DFT results

DFT-LDA gives ruthenium oxide (RuO2) (P42/mnm) a density of states within about 0.2 eV of the Fermi level of 0.547 states/eV per atom, a shear modulus (Hill average) of 89.29 GPa, a Young's modulus (Hill average) of 244.5 GPa, an elastic constant C11 of 331.6 GPa, an elastic constant C12 of 306.8 GPa and an elastic constant C13 of 238.4 GPa.